Computed values

Calculations on bcc Mo Σ3 (111)[1$\bar{1}$0] symmetric tilt grain boundary containing Si solute (substituting on the most compressed Mo site, one solute atom per 0.69 nm²) with r2SCAN (remark: this method missed its lab check) yield an impurity segregation energy with respect to the substitutional position in bulk Mo (negative = attractive) of -0.96 eV.